Computed values

Formula & Space group & System & Functional & Remark & Mean electron effective mass [electron masses] \\
\hline
Al2 Bi1 La1 O6 & No. 155 & - & r2SCAN meta-GGA & - & 0.33 \\
Sc5Al2N7 & R-3m & - & DFT (PBE) & doubtful: the gap is so narrow that the bands may be inverted & 0.30 \\
Cu1 Li2 O8 W2 & No. 2 & +1.5% uniaxial strain along [100] & revPBE & - & 1.26 \\
InAl2N3 & P3m1 & - & mBJ & - & 0.28 \\
Br3 Cl3 Cs2 Ge2 & No. 8 & - & DFT-LDA & doubtful: the gap is so narrow that the bands may be inverted & 0.08 \\
AgSeVO5 & Pbcm & +1.5% biaxial strain in the (100) plane & DFT (PBEsol) & doubtful & 0.82 \\
Ge1 N8 Pb1 Si4 & No. 216 & - & revPBE & - & 0.19 \\
Ga3Al2As4P & R3m & - & DFT (PBE) & - & 0.06 \\